Calculated properties

compound	symmetry	functional	result
Cs₂RbInBiAs	Ima2, no. 46	hybrid DFT (HSE06)	theoretical direct band gap 0.98 eV; theoretical band gap including spin-orbit coupling 0.65 eV
NF₃ (nitrogen(III) fluoride)	R3m, no. 160	hybrid DFT (HSE06)	theoretical direct band gap 8.84 eV
CuAsTe	C2/c, no. 15	hybrid DFT (HSE06)	theoretical direct band gap 0.65 eV
NaCa₂Br₅	Cmcm, no. 63	hybrid DFT (HSE06)	theoretical direct band gap 5.51 eV; theoretical band gap including spin-orbit coupling 5.44 eV; volumetric mass density 2.87 g/cm3; energy above the convex hull of competing phases 31 meV atom⁻¹